Calculated properties

With anisotropic Eliashberg theory in PBEsol, we obtain for La6PbBi (Fm-3m, No. 225) an anisotropic Eliashberg T_c of 5.4 K. Calculations on Ac2AgGa7 (P-4m2, No. 115) with anisotropic Eliashberg theory in PBEsol yield an anisotropic Eliashberg T_c of 0.0 K. With anisotropic Eliashberg theory in PBEsol, we obtain for YIrP (P63/mmc, No. 194) an anisotropic Eliashberg T_c of 7.4 K. Calculations on rock-salt yttrium bismuthide (Fm-3m, No. 225) with anisotropic Eliashberg theory in PBEsol yield an anisotropic Eliashberg T_c of 0.0 K.